Calculated properties

| Formula | Symmetry | Theory | Mass density [g/cm3] | E_hull (compound itself excluded from the hull) [meV per atom] | Energy of cohesion [eV atom⁻¹] | DOS(EF) [per eV per atom] |
|---|---|---|---|---|---|---|
| Mo3Cs2As3 | P-6m2, No. 187 | r2SCAN+rVV10 | 5.82 | -14 | 4.03 | 0.35 |